1. Ti(OiPr)4 adsorbed on amorphous Si3N4 with 4.3 NH2 and 4.3 NH per nm², coverage 0.43 per nm², intact: rev-vdW-DF2//r²SCAN+rVV10 (remark: not checked against measurements; partly dissociated, with a bond stretched by over 18%; one small patch, and a learned potential made the glass; the surface is metastable, as it has a lower form; a bond of the surface opens) adsorption energy (negative if bound) -1.41 eV
2. aqueous-phase oxidation of GeH(OH)2-SiH3 (a model cluster for SiGe) with H2O2 at the Ge-Si bond, 3 more waters included explicitly, 1 mol dm⁻³ etchant, oxidation proceeds stepwise: PBE0-D3(BJ)/SMD//B3LYP-D4 (remark: this method missed its lab check; in ωB97M-V/SMD it lies below a neighboring minimum, so is no barrier from that side) Gibbs energy of the first transition state relative to the separated reactants (Si-O forms and 2 H transfers, 25 °C) 68.2 kJ/mol
3. tetragonal CuAl2 [#140], interstitial carbon (C_i) diffusion, slowest axis, ∥ (001) plane: r²SCAN + harmonic transition-state theory (remark: not checked against measurements) log10 of the diffusivity in m²/s (100 °C) -34.6, log10 of the diffusivity in m²/s (400 °C) -21.7, log10 of the diffusivity in m²/s (800 °C) -15.7, activation energy of diffusion (Arrhenius slope at 400 °C) 2.15 eV, log10 of the diffusion prefactor D0 in m²/s (400 °C) -5.6
4. wz-GaN:Be,Sn with 4.17% Be and 4.17% Sn as percentages of all cation sites, fully relaxed Ga44Be2Sn2N48 supercell, one special quasi-random structure: HSE06 hybrid DFT (remark: not checked against measurements) static permittivity perpendicular to c (at fixed strain) 9.49, static permittivity along c (at fixed strain) 10.53
5. ligand-exchange reaction Si(CH3)3(N(CH3)2) + SiH2Cl2 → SiCl(CH3)2(N(CH3)2) + SiH2ClCH3 in the gas phase: ωB97M-V//ωB97X-D3(BJ) (remark: not checked against measurements) reaction enthalpy at 298 K -35.5 kJ/mol, Gibbs energy of reaction at 100 °C and 1 bar -36.4 kJ/mol, Gibbs energy of reaction at 200 °C and 1 bar -36.6 kJ/mol, Gibbs energy of reaction at 300 °C and 1 bar -36.8 kJ/mol, Gibbs energy of reaction at 400 °C and 1 bar -37.0 kJ/mol
6. 2H-AlN, point defect Hf_Al, charge state +1, free-carrier scattering neglected, defect concentration 1 × 10²⁰ cm⁻³, T = 300 K, RTA: r²SCAN + T-matrix and Boltzmann transport (remark: this method missed its lab check on dopants that give free carriers; the defect's scattering is probably a little low) phonon frequency (below which 50% of the heat is carried) 7.2 THz, phonon mean free path (below which 50% of the heat is carried) 46 nm
7. antipolar orthorhombic (Pbca) Hf0.5Zr0.5O2 with Si on 6.25% of the cation sites, clamped to the polar phase's (001) plane at 0% biaxial strain, in its own lowest orientation, one quasi-random Hf15Zr15Si2O64 cell: HSE06 on r²SCAN+rVV10 geometries (remark: not checked against measurements) calculated band gap (counting any defect levels) 5.31 eV
8. otherwise clean Si(001)-2×1, strained by −3.0% in its plane, reaction SiH2* → SiH* + H* (decomposition of an adsorbed fragment; the group's H moves to a surface Si atom that is bonded to its site) bridging neighbouring atoms of two dimers in one row (Si and Si), 2.22 nm² cell: rev-vdW-DF2//r²SCAN+rVV10 (remark: r2SCAN+rVV10 missed its lab check on barriers; a spin crossing wasn't calculated; a state with two lone dangling bonds may have a lower, spin-polarized form) activation barrier 0.75 eV
9. clean Ge(001)-2×1 with −1.5% in-plane biaxial strain, reaction Si2H6(g) → Si2H5* + H* (dissociative adsorption) at the two atoms of one dimer (bare Ge and bare Ge), slab model with a 2.48 nm² lateral cell: HSE06-D3(BJ)//r²SCAN+rVV10 (remark: r2SCAN+rVV10 missed its lab check on barriers) activation barrier (from the adsorbed state) 0.66 eV, transition-state energy (relative to the separated reactants) -0.11 eV, reverse barrier 1.83 eV, overall barrier (largest rise from any state to a later one) 0.66 eV
10. water interstitial (H2O or 2 OH) in amorphous In-Ga-Zn oxide of atomic ratio In:Ga:Zn = 2:3:1, at a site beside a void where it rests at charge 0 as two hydroxyls, with O bonded to Ga at 1.93 Å, In at 2.21 Å, and O bonded to Zn at 2.04 Å, In at 2.19 Å, Fermi level at the conduction band minimum, against water vapour: HSE06 hybrid DFT (remark: a learned potential made the glass; not checked against measurements, and a related check on crystals missed; without dispersion; one site in one model) formation energy (charge 0) -1.57 eV
11. (2×2) phase of fcc-site O on Ir(111) at 1/4 ML coverage, surface Ir atom (bonded to 9 Ir, and to F of the adsorbate; 1.2 Å below the adsorbate-free surface's top heavy atom; one of 3 alike) beside reacted NF3 (split into NO (with O from the slab, with no bond to the surface) and 3 × F (on Ir)), areal coverage of 0.98 per square nanometer: PBEsol ΔSCF on r²SCAN+rVV10 geometries (remark: its lab check passed, but had no case like this; other products may be lower) core-level Ir 4f7/2 binding energy (from the Fermi level, calibrated to one measured line) 60.86 eV, core-level Ir 4f7/2 binding-energy shift (relative to the substrate's own line) 0.05 eV
12. gaseous SnBr2⁺, doublet, cation of: tin dibromide: ωB97X-D3(BJ) Hirshfeld charge on the Sn atom 0.80 e, Hirshfeld charge on each Br atom 0.10 e, Hirshfeld spin population on the Sn atom 0.47, Hirshfeld spin population on each Br atom 0.26
13. α-quartz SiO2 [P3221], Al on Si's site, charge 0, spin 1/2, about C1 symmetry, nucleus: Si with 4 O at 1.60 to 1.62 Å, 3.56 Å from the atom with the most spin: r²SCAN on HSE06 geometries (remark: HSE06, which gave the structure, may spread the hole too far; the isotropic part lacks core polarization) isotropic ²⁹Si hyperfine coupling a 3.25 MHz, axial ²⁹Si hyperfine coupling b (A∥ = a + 2b) -0.34 MHz
14. an isolated pair of neutral Ni and Nb atoms, lowest electronic state found, relative to the separate atoms: scalar-relativistic MP2 (remark: not checked against measurements) interaction energy (0.7 Å apart) 539.7 eV, interaction energy (1.1 Å apart) 61.10 eV, interaction energy (1.2 Å apart) 34.77 eV
15. gas-phase dissociative ionization e⁻ + MeCpH → C6H7⁺ (SMILES [CH2]C1=CC=CC1) + H + 2 e⁻, parent molecule: 1-methylcyclopentadiene: r²SCAN-D4//ωB97X-D3(BJ) thermochemical threshold energy at 0 K 10.22 eV
16. interstitial H in the subsurface of Si-terminated TaSi2(10-12), 1.0 × 10¹⁴ H atoms/cm², most stable position in the 2.15–4.3 Å depth range: RPBE on rescaled rev-vdW-DF2 geometries (remark: the same calculation in rev-vdW-DF2 missed its lab check on pure metals) absorption energy (H taken from gaseous ½ H2, negative if exothermic) 0.80 eV, energy relative to H on the surface 1.01 eV